Computed values

Compound & Symmetry & Functional & Result \\
\hline
HgCdS2 & P3m1 & r²SCAN+rVV10 & computed band gap volume deformation potential -1.77 eV; hydrostatic pressure coefficient of E$_g$ 28.5 meV per GPa; computed change in the minimum direct gap per unit volumetric strain -1.77 eV \\
orthorhombic ordered EuI$_{1.5}$Br$_{0.5}$ & Pmc2$_1$ & r²SCAN+rVV10 & computed band gap volume deformation potential 1.59 eV; hydrostatic pressure coefficient of E$_g$ -61.2 meV per GPa; computed change in the minimum direct gap per unit volumetric strain 1.57 eV; increase in the magnetic moments when the cell volume grows by 1% 0.00 % \\
cubic CsAlTiO$_4$ & F$\bar{4}$3m & r2SCAN & computed band gap volume deformation potential -4.73 eV; hydrostatic pressure coefficient of E$_g$ 48.4 meV per GPa \\
rhombohedral Rb$_3$BiF$_6$ & R3 & r2SCAN & computed band gap volume deformation potential -0.04 eV; hydrostatic pressure coefficient of E$_g$ 2.0 meV per GPa; computed change in the minimum direct gap per unit volumetric strain 0.03 eV \\
antifluorite Na$_2$Se & Fm$\bar{3}$m & r²SCAN+rVV10 & computed band gap volume deformation potential -3.04 eV; hydrostatic pressure coefficient of E$_g$ 111.4 meV per GPa; computed change in the minimum direct gap per unit volumetric strain -3.04 eV \\
tetragonal NaLaO$_2$ & I4$_1$/amd & r²SCAN+rVV10 & computed band gap volume deformation potential -8.21 eV; hydrostatic pressure coefficient of E$_g$ 107.6 meV per GPa; computed change in the minimum direct gap per unit volumetric strain -8.21 eV \\
tetragonal LuAgOSe & P4/nmm & r²SCAN+rVV10 & computed band gap volume deformation potential -3.26 eV; hydrostatic pressure coefficient of E$_g$ 35.9 meV per GPa; computed change in the minimum direct gap per unit volumetric strain -3.08 eV \\
orthorhombic CuAuI$_2$ & Cmme & r²SCAN+rVV10 & computed band gap volume deformation potential 3.64 eV; hydrostatic pressure coefficient of E$_g$ -187.5 meV per GPa; computed change in the minimum direct gap per unit volumetric strain 0.52 eV \\